DFT results

- Y4MgGa12 (space group Im-3m): r2SCAN mean atoms-in-molecules (AIM) charge on Y 1.58 e, mean atoms-in-molecules (AIM) charge on Mg 1.54 e, mean atoms-in-molecules (AIM) charge on Ga -0.66 e